Computed values

* Bi$_2$AgSbO$_6$ (#146): r2SCAN first-order pressure coefficient of the electronic gap -7.5 meV/GPa, calculated V(dE_g/dV) 0.47 eV, calculated change in the smallest direct energy gap per unit volumetric strain -0.21 eV, K 62.8 GPa
* BaSnS$_2$ (barium tin sulfide) (#6): r²SCAN+rVV10 first-order pressure coefficient of the electronic gap -10.2 meV/GPa, calculated V(dE_g/dV) 0.42 eV, calculated change in the smallest direct energy gap per unit volumetric strain 0.40 eV, K 41.8 GPa
* Sc$_3$AlO$_6$ (scandium aluminum oxide) (#36): r2SCAN first-order pressure coefficient of the electronic gap 3.3 meV/GPa, calculated V(dE_g/dV) -0.57 eV, calculated change in the smallest direct energy gap per unit volumetric strain -0.49 eV, K 174 GPa
* Ca$_2$N$_2$S (#15): r2SCAN first-order pressure coefficient of the electronic gap -13.3 meV/GPa, calculated V(dE_g/dV) 0.85 eV, calculated change in the smallest direct energy gap per unit volumetric strain 0.61 eV, logarithmic derivative of the magnetic moment with respect to volume 0.39, K 63.8 GPa